Simulation summary

Crystal, Functional, Nearest-neighbor Cu-Cu distance (shortest) [Å]
the Σ3 (44-5)/(-2-27)[1-10] asymmetric tilt grain boundary in fcc Cu, r2SCAN, 2.38